Computed values

DFT (PBEsol) run on cubic RbCaIrH6 (F-43m, cubic) (remark: doubtful) finished: directionally averaged hole effective mass (harmonic mean) = 7.196 mₑ
r2SCAN+D3(BJ)-ATM run on monoclinic Al3Ga2NPAs3 (Cm, monoclinic) finished: directionally averaged hole effective mass (harmonic mean) = 0.403 mₑ, ΔE_mix vs. Cm Ga5NPAs3 and Cm Al5NPAs3 = 45.29 meV atom⁻¹
GAM run on orthorhombic PbZn2Te3 (Imm2, orthorhombic) finished: directionally averaged hole effective mass (harmonic mean) = 0.417 mₑ
DFT (r2SCAN) run on orthorhombic Ca2Y2AgAuSe2Te4 (Amm2, orthorhombic) finished: directionally averaged hole effective mass (harmonic mean) = 0.431 mₑ